With hybrid DFT (HSE06), we obtain for rhombohedral Mg4NiCu2 (space group R-3m) a density of states within about 0.2 eV of the Fermi level of 0.349 states/eV per atom.
Calculations on a neutral Cd monovacancy in rhombohedral CdHg3S2Te2 (space group R3m) (32-atom simulation cell) with DFT (r2SCAN) yield a calculated gap between filled and empty levels of 0.000 eV.
With DFT (r2SCAN), we obtain for substitutional Co on the Ti site in monoclinic ordered Zr0.5Ti0.5Te2 (space group P2/m) (site fraction 1/4) (remark: doubtful: it includes the strain energy of another functional's geometry) a substitution energy of 2.85 eV.
Calculations on cubic ScVFe4 (space group F-43m) with DFT (PBEsol) (remark: doubtful) yield a density of states within about 0.4 eV of the Fermi level of 1.176 states/eV per atom, a spin polarisation near the Fermi level of -17.48 % and a largest spin moment on one atom of 1.678 μB.
Calculations on a (100)-oriented film of Au8Ag3 (~13 Å slab cut parallel to {510} of the cubic parent structure, with Cu occupying the outermost Au sites) with DFT (PBEsol) yield a mean distance to the nearest neighbour of 2.772 Å, a height between the outermost atoms of 11.89 Å and a distance from a replaced site to the nearest atom of the rest of the film of 2.527 Å.
Calculations on substitutional I on the Te site in monoclinic LaAgSeTe (space group P21/c) (site fraction 1/8) with hybrid DFT (HSE06) (remark: doubtful: it includes the strain energy of another functional's geometry) yield a substitution energy of 0.90 eV.
With r2SCAN+D3(BJ), we obtain for hexagonal AsSeCl (space group P63mc) a volume of 24.0 Å³ per atom.
Calculations on monoclinic ZrNb2Te6 (space group C2/m) with r2SCAN+D3(BJ) yield a calculated band gap of 0.00 eV.
With vdW-DF-cx, we obtain for an isolated sheet of trigonal PbClI (space group P3m1) (2-layer slab) (remark: doubtful) an electron affinity of 3.52 eV.
With hybrid DFT (HSE06), we obtain for substitutional Cl on the C site in V2AlC MAX phase (site fraction 1/8) a density of states within about 0.4 eV of the Fermi level of 0.394 states/eV per atom.
With DFT (PBEsol), we obtain for a (110)-oriented film of CoGaGe (film thickness ~10 Å, plane indexed on the ordered lattice, Mn replacing the outermost Co atoms) a magnetic moment of 0.38 μB per atom.
With hybrid DFT (HSE06), we obtain for hexagonal HNiOCl (space group P63mc) a formation energy of -1.25 eV per atom.
With r2SCAN+rVV10, we obtain for orthorhombic In3Al2N2P3(010) (space group Imm2) (t_film = 5.8 Å) an electron affinity of 4.43 eV.
Calculations on tetragonal ScHfCu(100) (space group P4/nmm) (t_film = 6.3 Å) with WC (remark: doubtful: it includes the strain energy of another functional's geometry) yield a surface energy of 2.05 J/m².
Calculations on MgZn3O4 (space group Cmcm) with DFT (r2SCAN) yield a formation energy of -1.91 eV per atom.
With DFT (LDA), we obtain for substitutional Mn on the Ti site in cubic TiCr2 (space group Fd-3m) (site fraction 1/8) (remark: doubtful) a substitution energy of 1.32 eV.
Calculations on the (311) surface of VIr3 (space group Pm-3m) (6.9 Å film) with hybrid DFT (HSE06) (remark: doubtful: it includes the strain energy of another functional's geometry) yield a surface energy of 3.63 J/m².
Calculations on tetragonal FeZn(110) (space group P4/mmm) (t_film = 7.1 Å) with DFT (LDA) yield a density of states within about 0.2 eV of the Fermi level of 0.561 states/eV per atom, a spin polarisation near the Fermi level of -40.70 % and a largest spin moment on one atom of 2.712 μB.
With DFT (PBEsol), we obtain for orthorhombic Fe3Al2(100) (space group Fdd2) (t_film = 4.3 Å) (remark: doubtful: the cell's symmetry or starting geometry may have kept it from a lower structure) a surface energy of 2.07 J/m².
With DFT (PBEsol), we obtain for Co2AgCu2Al5 (space group Cm) an elastic Debye temperature of 468.7 K.
Calculations on trigonal La3Bi2Se(10-10) (space group P-3m1) (t_film = 15.7 Å) with hybrid DFT (HSE06) yield a calculated band gap of 0.00 eV.
Calculations on neutral H in an interstitial position in orthorhombic Hf2Ir5Pt (space group Pbam) (relative to the pure elements, supercell of 32 atoms) with r2SCAN+SOC (remark: doubtful: it includes the strain energy of another functional's geometry) yield a formation energy of 0.25 eV.
Calculations on tetragonal MgAg2GeSe4 (space group I-4) with optB86b-vdW yield a calculated band gap of 0.46 eV.
With hybrid DFT (HSE06), we obtain for Sr2PdCuAs2 (space group P-6m2) (remark: doubtful: it includes the strain energy of another functional's geometry) a formation energy of -1.03 eV per atom.